{"formula": "CuCa4", "sg": "Pm-3m", "case": "copper-site gold (Au_Cu), substitution level 1/8", "xc": "r²SCAN", "remark": "doubtful", "electronic density of states near the Fermi level (within about 0.4 eV) [states/eV per atom]": 0.979}
{"formula": "TaLaN2O", "sg": "Pmc21", "xc": "r²SCAN", "length of lattice vector a [angstrom]": 8.151, "unit-cell parameter b [angstrom]": 5.704, "c-axis length [angstrom]": 5.732}